Calculated properties

When NiCa2 (I4/mcm) is calculated with HISS+SOC, the density of states within about 0.2 eV of the Fermi level is 0.438 states/eV per atom.
When L12 SnNi3 (Pm-3m) (+1.6% axial strain along [001] at fixed cross-section) is calculated with HSE06 hybrid DFT, the density of states within about 0.2 eV of the Fermi level is 0.416 states/eV per atom, the mean Fermi velocity is 2.312 10⁵ m/s, the energy relative to the unstrained cell is 2.618 meV/atom and the uniaxial stress, positive in tension is 4.042 GPa.
We ran DFT (PBEsol) on CuAl2-type Ta2Ni (I4/mcm) (+2% biaxial strain in the (100) plane, other dimensions held) and found that its density of states within about 0.2 eV of the Fermi level is 0.998 states/eV per atom, its energy relative to the unstrained cell is 18.92 meV/atom and its mean in-plane stress, positive in tension is 9.541 GPa.
When Ni2YB2 (C2/c) is calculated with HSE06 hybrid DFT, the density of states within about 0.2 eV of the Fermi level is 0.348 states/eV per atom.
We ran DFT-LDA on FeSi2 (Fm-3m) (+1% biaxial strain in the (111) plane, other dimensions held) and found that its density of states within about 0.2 eV of the Fermi level is 0.855 states/eV per atom, its mean Fermi velocity is 4.124 10⁵ m/s, its energy relative to the unstrained cell is 3.241 meV/atom and its mean in-plane stress, positive in tension is 4.086 GPa.
When WTaS2Se2 (P3m1) (biaxial ε∥ = +3%, (0001) plane) is calculated with HSE06+D3(BJ), the density of states within about 0.2 eV of the Fermi level is 0.359 states/eV per atom, the energy relative to the unstrained cell is 27.63 meV/atom and the mean in-plane stress, positive in tension is 7.683 GPa.
We ran LDA+SOC on VGe (P213) and found that its density of states within about 0.2 eV of the Fermi level is 0.552 states/eV per atom.
When ZnRuYSi2 (I-4m2) is calculated with SCAN+rVV10, the density of states within about 0.2 eV of the Fermi level is 0.642 states/eV per atom.